Within DFT-r2SCAN, a freestanding [111]-oriented nanowire, 0.77 nm in diameter, of ScAl in Pm-3m (modeled as a periodic Al7Sc7 cell of 14 atoms) (remark: partly reconstructed from the ideal cut; magnetic here, unlike the bulk, perhaps spuriously) is found to have an average bond length change upon relaxation from the ideal cut of -0.6 % and a largest center-to-center distance between atoms across the nanowire of 5.5 Å.
Within HSE06 on r²SCAN geometries, a Zn atom (bonded to 4 O at 1.89 to 2.01 Å) (the higher in coupling of 2 such) in gallium zinc oxide (amorphous, 5 Ga per 1 Zn) (undefected host, quenched structure no. 5) (remark: such values missed their lab check; a learned potential made the glass) is found to have a ⁶⁷Zn quadrupole coupling constant (C_Q) of -13.1 MHz.
Within HISS, a near-interface N-Al3 dangling bond for Al2O3 on Al0.25Ga0.75N(0001) (1.1 Å into the Al0.25Ga0.75N from interface 2, the N face, (000-1), of Al0.25Ga0.75N against Al2O3, total charge 0, reaction: N-H + H′2 → N-H′ + HH′) (remark: one path at one site in one model; not checked against measurements) is found to have a forward reaction barrier of 2.23 eV, an energy of the transition state relative to the final state of 2.23 eV and a ΔE_rxn of 0.00 eV.
The reaction FeCl* + F* + HCl(g) → FeCl2* + HF(g) at a top Fe atom (originally bonded to 5 F) on fivefold site of FeF3(01-12) (A = 1.33 nm² per surface cell) was studied in RPBE//r²SCAN+rVV10 (remark: not checked against measurements; a state may be metastable), where its ligand-uptake reaction energy equals 0.60 eV.
An O atom (neighbours Zn at 1.97 Å (which has 4 O), Zn at 1.99 Å (4 O), Zn at 2.01 Å (4 O), Zn at 2.03 Å (4 O)) in amorphous In-Zn oxide (In:Zn = 1:5) (defect-free, quenched sample 3, 1 eV broadening, energy scale calibrated to ZnO's measured peak) was studied in r²SCAN with half a core hole (remark: such values missed their lab check; a learned potential made the glass), where its O K-edge XANES onset energy at σ = 0.25 Mb equals 531.91 eV, its center of gravity of the O K-edge absorption from 528 to 548 eV equals 538.75 eV, its O K-edge XAS peak position (1st of 2 peaks) equals 534.3 eV and its photon energy of O K-edge absorption peak 2 of 2 equals 537.9 eV.
Within ωB97M-V/C-PCM//B3LYP-D4 with no outer waters and a literature proton hydration energy, the reaction [Co(CH2N5)2(H2O)4] ⇌ [Co(CH2N5)2(OH)(H2O)]⁻ + 2 H2O + H⁺ in aqueous solution (ligand, in any protonation state: 5-aminotetrazolate) (remark: the same calculation in ωB97M-V/SMD missed its lab check) is found to have a −log₁₀ K_a (T = 25 °C) of 9.0.
A Cl atom (bonded to Si; one of 4 alike) of intact adsorbed Si2Cl6 on bare (111)-oriented aluminum surface (coverage = 0.91/nm2) was studied in r²SCAN ΔSCF on r²SCAN+rVV10 geometries (remark: its lab check passed, but had no case like this; partly dissociated, with a bond stretched by over 18%; at best metastable, as a reacted form is lower; a charge-transfer final state, so the main line may lie higher), where its Cl 2p3/2 binding energy (referenced to the Fermi level, calibrated to one measured line) equals 199.97 eV.
the vapor-phase abstraction reaction of B(CH3)3 with bromine atoms producing B(CH2)(CH3)2 and HBr was studied in transition-state theory with Eckart tunneling on r²SCAN-D4//ωB97X-D3(BJ), where its decadic logarithm of the reaction rate constant in cm³ per molecule per second at 100 °C in the high-pressure limit equals -12.2, its decadic logarithm of the reaction rate constant in cm³ per molecule per second at 200 °C in the high-pressure limit equals -12.0, its decadic logarithm of the reaction rate constant in cm³ per molecule per second at 300 °C in the high-pressure limit equals -11.8 and its decadic logarithm of the reaction rate constant in cm³ per molecule per second at 400 °C in the high-pressure limit equals -11.7.